Relaxed structures from a DFT study of a regular Al-O bond near the interface of Al2O3 on In-terminated InP(001)

They can include metastable forms and reference structures, such as a clean host or a free molecule. Learned potentials proposed many of the starting structures, and made any amorphous part.

A reaction's end (Al58FH3In56O98P48), relaxed in r2SCAN:
264
Lattice="11.8136 0 0 0 11.8136 0 0.3338 0.4991 31.6408" pbc="T T T"
In 6.463 5.726 0.001
In 0.52 0.141 0.074
In 8.992 3.058 0.139
O 7.9 10.855 0.111
In 2.766 3.321 0.219
In 11.511 6.306 0.161
In 6.074 0.051 0.428
In 8.938 9.241 0.911
In 2.949 9.094 1.005
P 4.522 4.775 1.54
P 7.415 1.796 1.695
P 10.289 4.661 1.687
P 1.55 1.734 1.821
P 1.358 7.422 1.84
P 7.318 7.505 1.76
P 10.653 10.8 1.857
P 4.554 10.66 2.037
In 5.901 3.301 3.134
In 8.972 0.332 3.194
In 11.827 3.223 3.178
In 3.07 6.093 3.213
In 8.854 6.114 3.243
In 0.057 9.131 3.31
In 2.982 0.357 3.385
In 5.985 9.014 3.362
P 4.546 1.811 4.738
P 10.369 1.806 4.739
P 1.545 4.65 4.68
P 7.385 4.669 4.73
P 10.365 7.607 4.706
P 7.507 10.601 4.675
P 4.423 7.614 4.772
P 1.557 10.587 4.787
In 6.009 0.26 6.165
In 11.848 0.285 6.181
In 3.008 3.224 6.208
In 8.888 3.238 6.222
In 0.08 6.157 6.161
In 5.951 6.162 6.215
In 8.932 9.12 6.19
In 3.013 9.133 6.267
P 1.527 1.745 7.669
P 7.44 1.737 7.693
P 4.47 4.702 7.687
P 10.398 4.712 7.668
P 1.518 7.64 7.687
P 7.431 7.665 7.665
P 4.516 10.627 7.68
P 10.39 10.608 7.663
In 3.013 0.283 9.146
In 5.954 3.23 9.147
In 11.867 3.225 9.148
In 8.922 6.197 9.135
In 11.854 9.134 9.143
In 8.929 0.263 9.156
In 3.011 6.181 9.159
In 5.968 9.136 9.162
P 10.404 1.741 10.634
P 4.474 1.773 10.626
P 1.522 4.72 10.622
P 7.431 4.728 10.606
P 4.497 7.642 10.638
P 10.394 7.657 10.63
P 1.503 10.631 10.608
P 7.449 10.607 10.633
In 2.966 9.125 12.04
In 5.996 0.324 12.075
In 11.863 0.268 12.149
In 2.996 3.257 12.096
In 8.914 3.251 12.059
In 5.986 6.184 12.144
In 11.874 6.187 12.115
In 8.913 9.119 12.106
P 4.46 10.626 13.435
P 1.504 1.822 13.589
P 7.46 1.81 13.558
P 4.486 4.694 13.601
P 10.39 4.693 13.561
P 7.499 7.635 13.633
P 1.501 7.709 13.587
P 10.344 10.598 13.609
In 3.054 0.305 14.918
In 5.983 9.253 14.913
In 2.996 6.213 15.009
In 8.907 0.336 15.064
In 5.979 3.236 15.098
In 11.766 3.216 15.117
In 9.003 6.131 15.134
In 11.765 9.086 15.114
P 4.632 7.679 16.376
P 1.43 10.782 16.362
P 4.645 1.536 16.494
P 1.424 4.808 16.491
P 7.255 10.815 16.459
P 7.555 4.589 16.588
P 10.417 1.656 16.661
P 10.495 7.507 16.733
In 2.974 3.084 17.445
In 2.97 9.144 17.431
In 8.759 9.12 17.51
H 3.809 5.594 17.818
O 4.469 4.887 17.867
In 6.305 6.356 17.887
In 0.368 0.458 18.18
In 8.852 2.97 18.182
O 1.497 7.943 18.343
In 6.014 0.304 18.506
In 0.438 6.176 18.494
O 7.258 8.074 18.563
O 1.547 2.096 18.727
O 7.729 1.403 19.164
F 4.391 3.031 19.297
H 9.578 4.028 19.341
O 2.656 10.125 19.314
O 8.585 10.208 19.353
Al 1.297 8.98 19.737
O 4.292 0.609 19.846
Al 4.539 4.794 19.807
O 3.184 5.876 19.763
O 5.604 10.188 19.809
O 0.638 4.572 19.915
O 5.998 5.82 19.943
Al 7.11 9.23 19.905
O 11.407 9.327 20.005
O 11.512 11.78 20.082
Al 1.091 2.902 20.22
Al 10.067 10.636 20.313
Al 3.952 10.766 20.353
O 11.671 6.915 20.623
Al 4.298 2.1 20.907
Al 7.91 1.38 20.975
O 11.384 2.438 21
O 2.213 8.282 21.096
O 6.173 2.102 21.172
O 2.549 2.866 21.243
Al 3.007 6.751 21.202
O 9.488 0.421 21.331
Al 0.37 5.463 21.405
O 7.112 8.18 21.377
O 4.689 3.992 21.485
Al 6.128 6.662 21.52
Al 10.922 8.317 21.501
O 9.524 9.518 21.597
O 8.469 3.02 21.698
Al 11.34 0.773 21.803
O 3.156 10.574 22.008
Al 10.203 3.217 22.124
Al 6.605 3.639 22.124
O 2.015 5.614 22.195
O 4.476 6.877 22.157
O 7.262 11.903 22.155
O 10.85 4.852 22.404
O 4.214 1.087 22.453
O 1.205 0.843 22.568
Al 3.01 4.052 22.576
O 6.844 5.399 22.554
O 9.821 7.361 22.636
Al 2.114 9.198 22.62
Al 8.419 8.535 22.673
O 0.3 9.021 22.694
Al 5.913 1.003 22.857
Al 8.908 11.486 23.015
Al 2.78 12.008 23.087
O 10.798 11.433 23.209
O 10.926 2.258 23.436
O 6.428 2.642 23.588
Al 10.182 5.993 23.655
O 1.572 3.672 23.77
O 4.118 4.697 23.848
O 2.829 8.063 23.796
O 8.503 9.949 23.859
Al 0.992 1.994 23.964
Al 3.773 6.521 23.982
O 7.56 7.676 24.024
Al 11.728 10.2 23.98
O 8.761 1.094 24.157
Al 7.148 5.991 24.247
O 1.767 10.329 24.221
O 8.86 5.172 24.45
O 6.11 0.396 24.614
O 2.715 1.167 24.595
O 11.666 6.322 24.594
Al 7.265 1.721 24.819
Al 1.133 5.062 24.859
O 5.27 6.816 24.859
Al 10.227 1.621 25.101
Al 8.132 8.929 25.288
Al 2.367 8.955 25.253
O 12.007 1.405 25.421
Al 4.979 4.496 25.383
O 6.715 4.73 25.423
O 2.575 5.905 25.377
O 10.961 9.545 25.415
O 6.323 9.542 25.584
O 9.407 7.57 25.753
Al 8.45 4.116 25.904
Al 11.324 7.738 25.868
O 10.151 3.305 25.976
Al 5.375 8.139 26.049
Al 3.645 1.353 26.089
O 4.561 2.92 26.138
Al 6.051 11.21 26.084
O 7.765 2.484 26.265
O 1.208 8.294 26.376
O 3.697 8.726 26.364
O 9.683 0.45 26.494
O 0.998 4.252 26.452
O 4.532 11.775 26.764
O 8.55 9.707 26.894
Al 10.229 10.504 26.886
Al 0.715 0.957 27.003
O 4.464 5.289 27.005
Al 2.583 5.055 27.143
Al 11.366 3.573 27.243
O 11.062 6.515 27.198
Al 9.296 6.63 27.24
O 6.533 7.432 27.242
O 12.035 11.152 27.236
O 2.353 1.411 27.335
O 8.609 5.036 27.443
O 6.905 12.067 27.426
Al 8.389 1.276 27.605
Al 2.567 8.061 27.75
Al 4.783 3.617 27.899
O 11.504 1.979 28.049
O 1.896 6.4 28.102
Al 5.526 6.303 28.261
Al 7.629 8.847 28.255
O 3.042 3.77 28.38
O 10.78 9.419 28.421
O 4.126 7.517 28.54
Al 5.358 12.135 28.546
O 4.862 2.047 28.631
O 6.129 4.606 28.649
Al 12.057 6.117 28.56
O 6.053 9.672 28.61
O 8.818 7.465 28.661
O 8.541 2.668 28.775
O 11.642 4.415 28.823
Al 0.386 10.351 28.773
Al 7.859 4.247 28.914
O 1.977 9.502 28.854
Al 3.044 1.9 28.957
O 9.2 12.115 29.044
Al 10.648 1.211 29.429
O 3.663 11.928 29.355
Al 5.146 8.538 29.563
Al 9.988 8.394 29.679
O 11.452 7.106 29.804
O 8.445 9.534 29.766
O 6.106 7.084 29.92
O 11.787 11.7 29.899
Al 2.996 10.481 29.976
Al 8.031 11.203 30.001
O 6.427 12.008 30.026
O 1.725 2.146 30.161
Al 0.557 3.491 30.179
O 8.116 4.843 30.611
O 10.905 2.477 30.733
O 4.151 9.353 30.714
H 4.287 3 30.872
O 1.277 4.747 31.187
O 10.372 8.453 31.428
O 2.096 10.823 31.439

A reaction's end (Al58FH3In56O98P48), relaxed in HSE06:
264
Lattice="11.8136 0 0 0 11.8136 0 0.3338 0.4991 31.6408" pbc="T T T"
In 6.439 5.718 0.013
In 0.508 0.142 0.078
O 7.878 10.841 0.094
In 8.984 3.078 0.16
In 2.744 3.331 0.235
In 11.489 6.328 0.172
In 6.077 0.041 0.434
In 8.919 9.242 0.897
In 2.935 9.109 0.991
P 4.518 4.758 1.558
P 7.417 1.786 1.703
P 10.29 4.668 1.699
P 1.537 1.727 1.821
P 1.358 7.433 1.842
P 7.318 7.496 1.766
P 10.636 10.789 1.86
P 4.551 10.65 2.041
In 5.9 3.283 3.144
In 8.968 0.322 3.205
In 11.821 3.213 3.185
In 3.063 6.091 3.212
In 8.847 6.109 3.254
In 0.043 9.128 3.313
In 2.974 0.345 3.381
In 5.977 9.001 3.362
P 4.535 1.796 4.736
P 10.367 1.793 4.744
P 1.544 4.641 4.676
P 7.378 4.658 4.733
P 10.358 7.602 4.708
P 7.498 10.587 4.676
P 4.42 7.599 4.775
P 1.547 10.579 4.785
In 0.072 6.145 6.15
In 5.997 0.244 6.158
In 11.84 0.269 6.189
In 3.002 3.208 6.205
In 8.88 3.224 6.219
In 5.942 6.144 6.222
In 8.924 9.109 6.192
In 2.998 9.114 6.259
P 1.524 1.728 7.668
P 7.43 1.719 7.681
P 4.464 4.676 7.691
P 10.397 4.698 7.652
P 1.503 7.621 7.679
P 7.428 7.647 7.664
P 4.505 10.608 7.664
P 10.382 10.591 7.671
In 3.006 0.253 9.137
In 5.952 3.203 9.149
In 11.857 3.211 9.133
In 2.986 6.151 9.147
In 8.93 6.18 9.125
In 5.955 9.121 9.145
In 11.84 9.105 9.147
In 8.913 0.251 9.152
P 4.465 1.739 10.62
P 10.393 1.736 10.616
P 1.497 4.698 10.625
P 7.46 4.693 10.587
P 4.484 7.612 10.599
P 10.383 7.63 10.645
P 1.506 10.594 10.599
P 7.426 10.595 10.619
In 2.957 9.065 12.026
In 5.976 0.293 12.084
In 11.855 0.252 12.101
In 2.974 3.219 12.076
In 8.936 3.242 12.081
In 11.85 6.149 12.144
In 5.998 6.163 12.072
In 8.881 9.106 12.094
P 4.447 10.559 13.426
P 7.458 1.794 13.55
P 4.527 4.653 13.515
P 10.329 10.608 13.549
P 1.482 1.784 13.57
P 10.369 4.682 13.641
P 7.445 7.614 13.595
P 1.504 7.661 13.598
In 3.076 6.155 14.933
In 5.959 9.201 14.934
In 2.997 12.031 14.875
In 8.905 0.315 15.042
In 11.759 3.15 15.148
In 5.96 3.208 15.07
In 11.677 9.048 15.053
In 8.945 6.191 15.163
P 1.348 10.749 16.336
P 4.713 1.367 16.377
P 1.784 4.501 16.391
P 4.539 7.659 16.417
P 7.303 10.745 16.44
P 7.395 4.655 16.642
P 10.346 1.657 16.683
P 10.524 7.49 16.683
In 2.83 9.117 17.471
In 8.86 9.116 17.514
In 3.113 2.716 17.632
In 6.269 6.542 17.935
In 0.301 0.41 18.177
In 8.765 3.048 18.18
O 1.476 7.771 18.37
In 6.007 12.01 18.402
In 1.47 5.751 18.475
O 7.33 8.143 18.575
O 1.469 2.036 18.77
O 7.67 1.413 19.172
O 4.363 3.252 19.178
H 9.634 3.992 19.319
O 2.545 10.018 19.334
O 8.602 10.244 19.365
O 4.183 0.622 19.72
O 3.228 5.759 19.721
Al 1.159 8.664 19.845
O 5.578 10.24 19.756
O 5.65 6.322 19.922
Al 7.112 9.303 19.896
H 6.381 2.232 20.03
O 0.642 4.567 19.967
Al 4.739 4.758 19.994
O 11.324 9.282 19.995
F 6.719 4.216 20.14
O 11.523 11.743 20.092
Al 1.067 2.88 20.258
Al 10.086 10.61 20.319
Al 3.855 10.774 20.279
Al 4.173 2.161 20.754
O 11.929 7.091 20.813
Al 8.037 1.314 20.979
O 6.135 2.071 20.963
O 11.371 2.411 21.014
O 2.368 8.262 21.115
Al 3.092 6.705 21.195
O 9.533 0.387 21.339
O 2.511 2.859 21.274
Al 0.412 5.525 21.424
O 7.113 8.308 21.407
O 4.668 3.959 21.596
Al 6.114 6.817 21.564
Al 10.932 8.369 21.582
O 8.522 2.956 21.664
O 9.54 9.591 21.681
Al 11.367 0.743 21.79
Al 6.688 3.719 21.919
O 3.156 10.612 21.987
Al 10.231 3.228 22.128
O 7.273 11.921 22.119
O 2.08 5.59 22.177
O 4.479 6.881 22.241
O 4.24 1.103 22.339
O 10.854 4.889 22.36
O 6.867 5.478 22.49
O 1.207 0.861 22.572
Al 3.032 4.039 22.62
O 9.812 7.392 22.643
Al 2.172 9.213 22.613
Al 8.416 8.577 22.702
O 0.355 9.112 22.683
Al 5.895 0.952 22.842
Al 8.957 11.457 23.019
Al 2.807 12.066 23.04
O 10.83 11.466 23.239
O 6.485 2.611 23.361
O 10.943 2.321 23.47
Al 10.197 6.009 23.639
O 1.568 3.699 23.79
O 2.834 8.092 23.829
O 4.094 4.729 23.899
O 8.483 9.968 23.895
Al 0.987 2.02 23.961
Al 3.754 6.542 24.012
O 7.54 7.69 24.028
Al 11.793 10.254 24.005
O 8.794 1.091 24.117
Al 7.182 5.984 24.201
O 1.808 10.368 24.251
O 8.878 5.176 24.421
O 2.761 1.229 24.547
O 6.122 0.447 24.585
O 11.668 6.338 24.589
Al 7.297 1.782 24.688
Al 1.131 5.079 24.881
O 5.242 6.821 24.915
Al 10.235 1.638 25.099
Al 8.116 8.939 25.311
Al 2.374 8.991 25.272
O 12.02 1.407 25.416
Al 4.98 4.594 25.411
O 6.726 4.734 25.371
O 2.557 5.933 25.411
O 10.982 9.566 25.408
O 6.312 9.578 25.601
O 9.407 7.59 25.748
Al 8.461 4.131 25.895
Al 11.33 7.764 25.87
O 10.156 3.323 25.99
Al 3.654 1.418 26.071
O 4.566 2.987 26.143
Al 5.366 8.169 26.075
Al 6.059 11.265 26.069
O 7.777 2.488 26.169
O 1.212 8.318 26.385
O 3.695 8.767 26.39
O 9.686 0.464 26.482
O 0.988 4.28 26.47
O 4.545 11.843 26.738
O 8.558 9.721 26.898
Al 10.236 10.52 26.88
Al 0.717 0.981 27.004
O 4.459 5.336 27.039
Al 2.573 5.088 27.158
O 11.06 6.545 27.201
Al 9.296 6.657 27.238
O 12.029 11.181 27.247
O 2.355 1.445 27.311
Al 11.364 3.592 27.256
O 6.531 7.468 27.264
O 8.594 5.069 27.424
O 6.904 12.094 27.425
Al 8.386 1.301 27.565
Al 2.564 8.089 27.761
Al 4.772 3.656 27.904
O 11.505 1.997 28.051
O 1.892 6.431 28.122
Al 5.521 6.338 28.283
Al 7.637 8.867 28.262
O 3.031 3.797 28.377
O 10.79 9.433 28.416
Al 5.358 12.188 28.54
O 4.85 2.088 28.636
Al 12.051 6.138 28.564
O 4.125 7.555 28.553
O 6.078 9.691 28.646
O 8.51 2.701 28.701
O 6.123 4.639 28.651
O 8.821 7.483 28.665
O 11.636 4.437 28.83
Al 0.382 10.375 28.778
Al 3.032 1.931 28.944
Al 7.849 4.272 28.904
O 1.972 9.534 28.859
O 9.185 12.158 29.038
O 3.663 11.953 29.328
Al 10.644 1.226 29.425
Al 5.151 8.564 29.576
Al 9.994 8.414 29.674
O 11.45 7.117 29.817
O 8.467 9.562 29.753
O 6.086 7.097 29.947
O 11.77 11.714 29.909
Al 3.003 10.514 29.966
Al 8.015 11.225 29.977
O 6.419 12.049 30.027
O 1.704 2.15 30.144
Al 0.544 3.499 30.182
O 8.097 4.833 30.619
O 10.875 2.502 30.722
O 4.147 9.383 30.713
H 4.246 3.044 30.853
O 1.264 4.738 31.204
O 10.364 8.465 31.425
O 2.107 10.855 31.43

A reaction's end (Al58FH3In56O98P48), relaxed in HSE06:
264
Lattice="11.8136 0 0 0 11.8136 0 0.3338 0.4991 31.6408" pbc="T T T"
In 6.439 5.724 0.014
In 0.521 0.13 0.081
O 7.879 10.821 0.111
In 8.985 3.071 0.156
In 2.752 3.331 0.243
In 11.496 6.322 0.171
In 6.083 0.034 0.443
In 8.937 9.233 0.915
In 2.945 9.097 0.99
P 4.519 4.768 1.562
P 7.417 1.788 1.702
P 10.29 4.668 1.694
P 1.541 1.727 1.824
P 1.359 7.433 1.845
P 7.32 7.498 1.77
P 10.644 10.795 1.864
P 4.548 10.652 2.04
In 5.905 3.292 3.141
In 8.973 0.332 3.205
In 11.825 3.223 3.181
In 3.066 6.1 3.217
In 8.854 6.114 3.251
In 0.054 9.135 3.316
In 2.982 0.355 3.383
In 5.983 9.012 3.361
P 4.539 1.812 4.736
P 10.368 1.81 4.741
P 1.54 4.657 4.677
P 7.382 4.67 4.729
P 10.36 7.615 4.706
P 7.499 10.604 4.675
P 4.422 7.618 4.773
P 1.551 10.595 4.785
In 6.003 0.266 6.16
In 11.846 0.292 6.182
In 3.005 3.231 6.201
In 8.886 3.244 6.218
In 0.075 6.167 6.154
In 5.949 6.166 6.212
In 8.928 9.128 6.188
In 3.007 9.139 6.259
P 7.432 1.748 7.681
P 1.524 1.755 7.661
P 4.465 4.71 7.679
P 10.394 4.725 7.655
P 1.508 7.652 7.677
P 7.428 7.672 7.658
P 4.507 10.637 7.667
P 10.385 10.618 7.659
In 3.006 0.289 9.136
In 8.923 0.281 9.143
In 5.949 3.24 9.136
In 11.865 3.243 9.129
In 3.002 6.193 9.143
In 8.926 6.21 9.126
In 5.96 9.147 9.142
In 11.848 9.146 9.138
P 4.462 1.787 10.611
P 10.399 1.768 10.608
P 1.516 4.734 10.607
P 7.432 4.74 10.586
P 4.481 7.662 10.611
P 10.391 7.67 10.626
P 1.499 10.642 10.601
P 7.436 10.624 10.605
In 5.98 0.329 12.049
In 8.92 3.275 12.043
In 2.953 9.126 12.035
In 11.859 0.302 12.117
In 2.985 3.272 12.08
In 5.981 6.21 12.098
In 11.881 6.203 12.11
In 8.898 9.143 12.082
P 4.446 10.64 13.419
P 7.469 1.804 13.519
P 1.492 1.848 13.583
P 4.501 4.707 13.556
P 10.371 4.731 13.555
P 1.51 7.708 13.594
P 7.463 7.666 13.588
P 10.337 10.64 13.554
In 3.041 0.313 14.899
In 5.962 9.265 14.902
In 8.888 0.324 15.042
In 6.015 3.252 15.022
In 3.051 6.216 14.998
In 11.711 3.222 15.095
In 9.012 6.239 15.108
In 11.709 9.103 15.062
P 1.391 10.806 16.333
P 1.508 4.744 16.438
P 4.604 7.714 16.378
P 4.682 1.535 16.464
P 7.557 4.644 16.549
P 7.242 10.818 16.451
P 10.377 1.667 16.641
P 10.516 7.558 16.683
In 2.891 2.923 17.413
In 2.931 9.187 17.409
In 8.766 9.118 17.474
H 5.291 4.099 17.579
O 4.686 4.774 17.906
In 6.268 6.419 17.876
In 0.292 0.441 18.164
In 8.812 2.987 18.155
O 1.504 7.935 18.331
O 7.27 8.084 18.546
In 6.031 12.082 18.505
In 1.183 5.957 18.619
O 1.493 2.048 18.756
O 7.707 1.404 19.163
F 4.144 3.017 19.324
O 2.648 10.108 19.311
O 8.597 10.188 19.342
H 9.519 3.979 19.37
O 3.13 5.867 19.723
O 4.314 0.591 19.844
Al 4.532 4.788 19.776
Al 1.294 8.933 19.753
O 5.613 10.176 19.802
O 5.932 5.89 19.939
Al 7.124 9.218 19.896
O 0.678 4.498 20.013
O 11.421 9.305 20.024
O 11.478 11.759 20.066
Al 1.096 2.817 20.29
Al 10.068 10.59 20.314
Al 3.953 10.748 20.345
O 11.83 6.928 20.723
Al 4.288 2.078 20.921
Al 7.904 1.371 20.974
O 11.367 2.395 21.033
O 2.288 8.283 21.09
O 6.162 2.114 21.164
Al 3.014 6.729 21.226
O 9.474 0.394 21.341
O 2.54 2.796 21.321
O 4.67 3.998 21.449
O 7.119 8.171 21.375
Al 0.375 5.438 21.467
Al 6.131 6.661 21.525
Al 10.962 8.288 21.519
O 9.54 9.476 21.594
O 8.464 3 21.71
Al 11.318 0.727 21.805
O 3.159 10.576 22.004
Al 10.195 3.188 22.149
Al 6.618 3.622 22.128
O 2.053 5.581 22.212
O 4.48 6.849 22.161
O 7.255 11.91 22.161
O 10.837 4.826 22.425
O 4.223 1.064 22.463
O 6.848 5.383 22.544
O 1.184 0.811 22.585
Al 3.013 4.021 22.601
O 9.835 7.339 22.64
Al 2.139 9.193 22.618
Al 8.433 8.512 22.666
O 0.331 9.024 22.699
Al 5.914 0.992 22.874
Al 8.903 11.476 23.02
Al 2.774 12 23.093
O 10.792 11.408 23.209
O 10.917 2.253 23.47
O 6.435 2.624 23.587
Al 10.18 5.98 23.672
O 1.56 3.66 23.786
O 2.84 8.045 23.792
O 8.497 9.929 23.844
O 4.13 4.672 23.851
Al 0.974 1.979 23.97
Al 3.771 6.496 23.983
O 7.561 7.658 24.02
Al 11.748 10.195 23.981
O 8.768 1.072 24.172
Al 7.153 5.971 24.244
O 1.79 10.318 24.225
O 8.857 5.161 24.462
O 2.711 1.165 24.597
O 11.668 6.306 24.603
O 6.119 12.2 24.628
Al 7.275 1.708 24.82
Al 1.131 5.047 24.875
O 5.266 6.796 24.863
Al 10.22 1.62 25.128
Al 2.374 8.936 25.245
Al 8.132 8.919 25.28
O 12.001 1.4 25.436
Al 4.976 4.506 25.399
O 6.713 4.72 25.423
O 2.582 5.88 25.376
O 10.975 9.541 25.416
O 6.323 9.536 25.593
O 9.414 7.563 25.747
Al 8.447 4.112 25.921
Al 11.328 7.734 25.87
O 10.149 3.306 26
Al 5.376 8.128 26.05
Al 3.639 1.359 26.095
Al 6.053 11.206 26.102
O 4.55 2.929 26.152
O 7.773 2.475 26.26
O 1.215 8.283 26.368
O 3.699 8.717 26.358
O 9.682 0.448 26.517
O 0.993 4.257 26.469
O 4.538 11.792 26.771
O 8.557 9.7 26.881
Al 10.235 10.5 26.886
Al 0.709 0.961 27.018
O 4.459 5.294 27.019
Al 2.578 5.055 27.152
O 11.06 6.524 27.208
Al 9.296 6.633 27.24
O 6.528 7.428 27.248
O 12.03 11.157 27.246
O 2.348 1.412 27.34
Al 11.366 3.575 27.26
O 6.904 12.068 27.442
O 8.601 5.044 27.451
Al 8.387 1.281 27.62
Al 2.567 8.064 27.747
Al 4.772 3.625 27.909
O 11.502 1.983 28.065
O 1.895 6.406 28.105
Al 7.634 8.851 28.247
Al 5.52 6.308 28.271
O 3.033 3.773 28.383
O 10.784 9.422 28.422
O 4.123 7.525 28.54
O 4.852 2.06 28.648
Al 12.057 6.122 28.568
O 6.064 9.666 28.617
Al 5.355 12.157 28.556
O 6.118 4.613 28.655
O 8.818 7.471 28.658
O 8.519 2.68 28.769
O 11.646 4.42 28.834
O 1.974 9.511 28.849
Al 0.382 10.358 28.78
Al 7.846 4.255 28.925
Al 3.034 1.907 28.961
O 9.188 12.138 29.07
Al 10.646 1.215 29.443
O 3.662 11.933 29.352
Al 5.147 8.539 29.561
Al 9.985 8.4 29.674
O 8.451 9.542 29.746
O 11.456 7.107 29.816
O 6.085 7.078 29.936
O 11.779 11.702 29.911
Al 2.998 10.486 29.966
Al 8.016 11.202 29.998
O 6.418 12.015 30.04
O 1.71 2.138 30.161
Al 0.552 3.488 30.192
O 8.093 4.836 30.631
O 10.886 2.491 30.738
O 4.146 9.355 30.706
H 4.255 3.04 30.862
O 1.272 4.734 31.205
O 10.361 8.457 31.422
O 2.1 10.827 31.429
